Computed values

1. V_O + F near the interface of a-Al₂O₃ on a-SiO₂, z = 0.5 Å into amorphous SiO₂, with z = 0 at interface 1: r2SCAN meta-GGA (remark: one site in one model; a lower state of another sort isn't counted; includes a wider rearrangement of the stack; not checked against measurements) E_bind (> 0 if bound) relative to interstitial F 4.7 Å into amorphous SiO₂, E_F at VBM (a-Al₂O₃) 5.08 eV